Calculated properties

crystal	symmetry	method	remark	bulk modulus [GPa]
triclinic CuF6Ge	P-1	SevenNet-0 (machine-learned potential)	-	26
orthorhombic Ge2HfO8Si	Cmmm	PET-OMAD-S (machine-learned potential)	-	232
orthorhombic Al4NiPt	Cmmm	r2SCAN meta-GGA	-	141
Ba3Mg2As4	C2/m	PET-OMAD-S+D3(BJ) (machine-learned potential)	-	45
monoclinic GeSi4Sn	Cm	DFT (PBEsol)	-	78
tetragonal NiRhScSi2	I-4m2	DFT (PBEsol)	-	167
tetragonal AlCaIr2Ta	I-4m2	DFT (PBEsol)	-	149
trigonal Al2LaPt2Sc	P-3m1	DFT (PBEsol)	-	104
Zr2InGa	P4/mmm	DFT (PBEsol)	-	110
tetragonal GaO4Ta	I4_1md	DFT (PBEsol)	-	222
VNbMo6	Amm2	DFT (PBEsol)	-	259
trigonal RuV2	P-3m1	HSE06 hybrid DFT	-	270
monoclinic Cu2MgSn2	C2/m	HSE06 hybrid DFT	-	65
tetragonal Al2BaS4	I422	DFT (PBEsol)	-	37
ScHfZr2	Cmmm	PET-MAD-S 1.6 (machine-learned potential)	-	67
cubic BHf2Ru6	Fm-3m	DFT (PBEsol)	-	264
orthorhombic Ag2S3Ti	Cmc2_1	r2SCAN meta-GGA	-	45
Mg3Co2Ga	P4/mmm	SevenNet-l3i5 (machine-learned potential)	-	64
orthorhombic AlRu2Sc2	Immm	DFT (PBEsol)	-	134
monoclinic Ba3CaGe4Zn4	C2/m	PET-OMat-S (machine-learned potential)	-	41
rhombohedral C3GePb3Sn	R3m	HSE06 hybrid DFT	-	41
Ag3NbS4	P-43m	PET-OMat-S+D3(BJ) (machine-learned potential)	-	28
tetragonal Ba2CoCu2O2Se2	I4/mmm	r2SCAN meta-GGA	doubtful	71
tetragonal AlLaPt	P4/nmm	DFT (PBEsol)	-	83